Crystal, Space group, Method, Lowest zone-center optical phonon frequency (negative if imaginary) [cm-1]
Sb3GaPAs3, Pmm2, GGA-PBEsol, 48.02
tetragonal Pb3C2Ge, "I-4m2, no. 119", PET-MAD-S 1.6 (machine-learned potential), 42.61